Calculated properties

La5MgIn3 (P63/mcm), (10-10) surface / DFT-r2SCAN (remark: on (10−10), with the saddle 0.69 eV below the gas) / barrier to splitting gaseous H2O in r2SCAN 0.00 eV
Mn5Ga (No. 65), (010) surface / DFT-r2SCAN (remark: on the Mn side of (010), with the saddle 0.25 eV below the gas) / barrier to splitting gaseous H2O in r2SCAN 0.00 eV
Hf5Al3C (P63/mcm), (10-10) surface / DFT-r2SCAN (remark: on (10−10), with the saddle 0.66 eV below the gas) / barrier to splitting gaseous H2O in r2SCAN 0.00 eV
NbRuB (Pmma), (201) surface / DFT-r2SCAN (remark: on (201), with the saddle 0.95 eV below the gas) / barrier to splitting gaseous H2O in r2SCAN 0.00 eV
Zr3Ru4In (No. 166), (11-20) surface / DFT-r2SCAN (remark: on (11−20), with the saddle 0.51 eV below the gas) / barrier to splitting gaseous H2O in r2SCAN 0.00 eV
Ni2ZrGe (No. 194), (10-12) surface / DFT-r2SCAN (remark: on (10−12), with the saddle 0.76 eV below the gas) / barrier to splitting gaseous H2O in r2SCAN 0.00 eV
HfNbC2 (No. 166), (10-14) surface / DFT-r2SCAN (remark: on (10−14), with the saddle 0.40 eV below the gas) / barrier to splitting gaseous H2O in r2SCAN 0.00 eV
ordered Hf0.5Zr0.5Tc (No. 225), (110) surface / DFT-r2SCAN (remark: on (110), with the saddle 0.51 eV below the gas) / barrier to splitting gaseous H2O in r2SCAN 0.00 eV
Zr3SnN (No. 221), (100) surface / DFT-r2SCAN (remark: on the Zr2N side of (100), with the saddle 0.49 eV below the gas) / barrier to splitting gaseous H2O in r2SCAN 0.00 eV
ZrTaC2 (No. 166), (10-14) surface / DFT-r2SCAN (remark: on (10−14), with the saddle 0.36 eV below the gas) / barrier to splitting gaseous H2O in r2SCAN 0.00 eV
Mn5Fe (No. 65), (010) surface / DFT-r2SCAN (remark: on (010), with the saddle 0.13 eV below the gas) / barrier to splitting gaseous H2O in r2SCAN 0.00 eV
TiGe (No. 62), (001) surface / DFT-r2SCAN (remark: on (001), with the saddle 0.29 eV below the gas) / barrier to splitting gaseous H2O in r2SCAN 0.00 eV
NiAuIn (No. 194), (10-12) surface / DFT-r2SCAN (remark: on (10−12), next to Ni) / barrier to splitting gaseous H2O in r2SCAN 0.43 eV / barrier to splitting adsorbed H2O in r2SCAN 0.95 eV / transition-state energy for splitting H2O in r2SCAN 0.434 eV
Hf5Se4 (No. 87), (110) surface / DFT-r2SCAN (remark: on (110), with the saddle 0.18 eV below the gas) / barrier to splitting gaseous H2O in r2SCAN 0.00 eV
RhInSb (No. 64), (111) surface / DFT-r2SCAN (remark: on (111), O next to In, H to Rh) / barrier to splitting gaseous H2O in r2SCAN 0.33 eV / barrier to splitting adsorbed H2O in r2SCAN 0.82 eV / transition-state energy for splitting H2O in r2SCAN 0.329 eV
Ti3SnC2 MAX phase (No. 194), (0001) surface / the study of a molecule's splitting in DFT (r²SCAN, on a path from the gas that only a learned potential relaxed) (remark: on the Ti side of (0001)) / barrier to splitting gaseous H2O in r2SCAN 0.00 eV